When the gas-phase protolysis NiCp2 + CH3CH2OH → Ni(CH3CH2O)Cp + CpH is calculated with PBE0-D3(BJ)//ωB97X-D3(BJ) (remark: the same calculation in ωB97M-V missed its lab check on activation energies; the saddle lies below the separated products), the ΔH‡ (298 K, triplet path, vs. separated reactants) is 81.8 kJ/mol.
When the gas-phase abstraction reaction of Ta(CH₃)₃Cl₂ with OH to give Ta(CH₂)(CH₃)₂Cl₂ and H₂O is calculated with r²SCAN-D4//ωB97X-D3(BJ) (remark: the same calculation in ωB97M-V missed its lab check on activation energies), the 298 K activation enthalpy for the doublet channel measured from the separated-reactant asymptote is -56.8 kJ/mol.
When the reaction of MoClF₃ with HF to form MoF₄ and HCl in the gas phase is calculated with ωB97M-V//ωB97X-D3(BJ) (remark: this method missed its lab check on activation energies), the ΔH‡ (298 K, triplet path, vs. separated reactants) is 29.1 kJ/mol.
We ran CCSD(T)//ωB97X-D3(BJ) on the gas-phase ligand exchange B(CH3)3 + GeH4 → BH(CH3)2 + GeH3CH3 (remark: not checked against measurements; its basis overbinds saddles with such heavy atoms, so the barrier is probably too low) and found that its ΔH‡(298 K) relative to separated reactants on the singlet surface is 136.4 kJ/mol.
We ran PW6B95-D3(BJ)//ωB97X-D3(BJ) on the exchange reaction AlH(CH₃)₂(g) + SnCl₄(g) → AlH(CH₃)Cl(g) + Sn(CH₃)Cl₃(g) (remark: not checked against measurements) and found that its ΔH‡(298 K) relative to separated reactants on the singlet surface is -10.0 kJ/mol.
When the bimolecular gas-phase insertion step GeH₂ + SiH(CH₃)₃ → CH₃GeH₂SiH(CH₃)CH₃ is calculated with PBE0-D3(BJ)//ωB97X-D3(BJ) (remark: the same calculation in ωB97M-V missed its lab check on activation energies), the ΔH‡(298 K) relative to separated reactants on the singlet surface is 48.9 kJ/mol.
When the gas-phase protolysis Pt(acac)2 + HN(CH3)2 → Pt(N(CH3)2)(acac) + Hacac (Hacac: acetylacetone (enol), acac: acetylacetonate) is calculated with PBE0-D3(BJ)//ωB97X-D3(BJ) (remark: the same calculation in ωB97M-V missed its lab check on activation energies; the saddle lies below the separated products), the ΔH‡(298 K) relative to separated reactants on the singlet surface is 88.9 kJ/mol.
We ran r²SCAN-D4//ωB97X-D3(BJ) on the gas-phase ligand exchange Ga(CH3)3 + Si(CH3)3(N(CH3)2) → Ga(N(CH3)2)(CH3)2 + Si(CH3)4 (remark: not checked against measurements) and found that its ΔH‡(298 K) relative to separated reactants on the singlet surface is 100.5 kJ/mol.
When the reaction of NbH₂F₃ with H₂ to form NbH₃F₂ and HF in the gas phase is calculated with CCSD(T)//ωB97X-D3(BJ) (remark: the same calculation in ωB97M-V missed its lab check on activation energies; its basis overbinds saddles with such heavy atoms, so the barrier is probably too low), the ΔH‡(298 K) relative to separated reactants on the singlet surface is 116.6 kJ/mol.
When the reaction of InH₂(CH₃) with H₂ to form InH₃ and CH₄ in the gas phase is calculated with PBE0-D3(BJ)//ωB97X-D3(BJ) (remark: the same calculation in ωB97M-V missed its lab check on activation energies), the ΔH‡(298 K) relative to separated reactants on the singlet surface is 127.8 kJ/mol.
We ran PBE0-D3(BJ)//ωB97X-D3(BJ) on the gas-phase abstraction reaction of PtCl₂(CO)₂ with GeH₃ to give PtCl(CO)₂ and GeH₃Cl (remark: the same calculation in ωB97M-V missed its lab check on activation energies; strong spin-orbit coupling is left out) and found that its 298 K activation enthalpy for the doublet channel measured from the separated-reactant asymptote is -34.3 kJ/mol.
We ran PW6B95-D3(BJ)//ωB97X-D3(BJ) (ωB97X-V for some structures) on the gas-phase protolysis Ni(dmap)2 + CH3OH → Ni(CH3O)(dmap) + Hdmap (Hdmap: 1-dimethylamino-2-propanol, dmap: 1-dimethylamino-2-propoxide) (remark: the same calculation in ωB97M-V missed its lab check on activation energies; the saddle lies below the separated products; spin-contaminated) and found that its ΔH‡(298 K) relative to separated reactants on the singlet surface is 13.8 kJ/mol.
When the gas-phase abstraction B(CH3)3 + CH3 → B(CH2)(CH3)2 + CH4 is calculated with PW6B95-D3(BJ)//ωB97X-D3(BJ) (remark: the same calculation in ωB97M-V missed its lab check on activation energies), the 298 K activation enthalpy for the doublet channel measured from the separated-reactant asymptote is 28.0 kJ/mol.
When the reaction of TiCl₂F₂ with HF to form TiClF₃ and HCl in the gas phase is calculated with CCSD(T)//ωB97X-D3(BJ) (remark: the same calculation in ωB97M-V missed its lab check on activation energies; its basis overbinds saddles with such heavy atoms, so the barrier is probably too low), the ΔH‡(298 K) relative to separated reactants on the singlet surface is 28.6 kJ/mol.
We ran PW6B95-D3(BJ)//ωB97X-D3(BJ) on the gas-phase protolysis MoOCl4 + CH3C(O)OH → MoO(CH3C(O)O)Cl3 + HCl (remark: the same calculation in ωB97M-V missed its lab check on activation energies; the saddle lies below the separated products) and found that its ΔH‡(298 K) relative to separated reactants on the singlet surface is -10.6 kJ/mol.
We ran PW6B95-D3(BJ)//ωB97X-D3(BJ) on the gas-phase reaction Hf(CH3)2Cp2 + Si(NH2)4 → Hf(CH3)2(NH2)Cp + Si(NH2)3(cyclo[CHCHCHCHCH]) (second reactant: a molecular model of an amino group; surface modeled: silicon nitride) (remark: not checked against measurements; the saddle lies below the separated products; another of the model's groups binds in the highest saddle, which may lie too low; a lower saddle may exist) and found that its ΔH‡(298 K) relative to separated reactants on the singlet surface is 130.6 kJ/mol.
When the reaction of TaClF₄ with HCl to form TaCl₂F₃ and HF in the gas phase is calculated with CCSD(T)//ωB97X-D3(BJ) (remark: the same calculation in ωB97M-V missed its lab check on activation energies; the saddle lies below the separated products; its basis overbinds saddles with such heavy atoms, so the barrier is probably too low), the ΔH‡(298 K) relative to separated reactants on the singlet surface is 18.9 kJ/mol.
When Pt(CH₃)₂(CO)₂ + CH₃CH₂I → Pt(C₂H₅)(CH₃)₂I(CO)₂ (gas phase, oxidative addition) is calculated with ωB97M-V//ωB97X-D3(BJ) (remark: this method missed its lab check on activation energies; backside and radical paths weren't searched), the ΔH‡(298 K) relative to separated reactants on the singlet surface is 199.1 kJ/mol.
We ran CCSD(T)//ωB97X-D3(BJ) on the exchange reaction SiH₃I(g) + AlH₃(g) → SiH₄(g) + AlH₂I(g) (remark: not checked against measurements; its basis overbinds saddles with such heavy atoms, so the barrier is probably too low) and found that its ΔH‡(298 K) relative to separated reactants on the singlet surface is 8.8 kJ/mol.
We ran PBE0-D3(BJ)//ωB97X-D3(BJ) on the exchange reaction SiHCl(CH₃)₂(g) + BH₃(g) → SiH₂ClCH₃(g) + BH₂CH₃(g) (remark: not checked against measurements) and found that its ΔH‡(298 K) relative to separated reactants on the singlet surface is 29.1 kJ/mol.
When the gas-phase oxidative addition NbCp(CO)3 + H2O → NbHCp(OH)(CO)3 is calculated with r²SCAN-D4//ωB97X-D3(BJ) (remark: the same calculation in ωB97M-V missed its lab check on activation energies), the ΔH‡(298 K) relative to separated reactants on the singlet surface is 11.1 kJ/mol.
We ran PBE0-D3(BJ)//ωB97X-D3(BJ) on the oxo-transfer reaction RuH₂(PF₃)₃ + N₂O → RuH₂(O)(PF₃)₃ + N₂ in the gas phase (remark: the same calculation in ωB97M-V missed its lab check on activation energies; a far lower saddle may exist) and found that its ΔH‡(298 K) relative to separated reactants on the singlet surface is 142.8 kJ/mol.
We ran PBE0-D3(BJ)//ωB97X-D3(BJ) on the reaction of AlF₃ with PH₃ to form Al(PH₂)F₂ and HF in the gas phase (remark: the same calculation in ωB97M-V missed its lab check on activation energies; the saddle lies below the separated products) and found that its ΔH‡(298 K) relative to separated reactants on the singlet surface is 68.7 kJ/mol.
When the exchange reaction MoF₅(g) + SiH₂Cl₂(g) → MoHF₄(g) + SiHCl₂F(g) is calculated with PW6B95-D3(BJ)//ωB97X-D3(BJ) (ωB97X-V for some structures) (remark: not checked against measurements), the 298 K activation enthalpy for the doublet channel measured from the separated-reactant asymptote is 29.1 kJ/mol.